DFT results

Task: estimate the r²SCAN+rVV10 result for TiSTe (space group P3m1) (remark: doubtful: it includes the strain energy of another functional's geometry).
Answer: ΔEf -1.20 eV/atom

Q: What does PBE give for PdPtGe₂ (space group P4mm) (remark: doubtful: it includes the strain energy of another functional's geometry)?
A: The ΔEf is -0.39 eV/atom.

Task: estimate the revTPSS result for LuIn2Al (space group P4/mmm) (remark: doubtful: it includes the strain energy of another functional's geometry).
Answer: ΔEf -0.37 eV/atom

Task: estimate the PBEsol result for TiCr₃O₆ (space group R3) (remark: doubtful: it includes the strain energy of another functional's geometry).
Answer: ΔEf -2.25 eV/atom

Q: What does PBE+U give for Eu₆Os₈Zn₁₅ (space group Fm-3m)?
A: The ΔEf is 0.09 eV/atom.

Task: estimate the MACE-MPA-0 (machine-learned potential) result for fresnoite (Ba₂TiSi₂O₈).
Answer: ΔEf -3.18 eV/atom

Q: What does LDA give for PbSi3C2Ge2 (space group P3m1) (remark: doubtful: it includes the strain energy of another functional's geometry)?
A: The ΔEf is 0.16 eV/atom.

Q: What does r2SCAN give for TlBiO3 (space group Pbcm)?
A: The ΔEf is -0.68 eV/atom.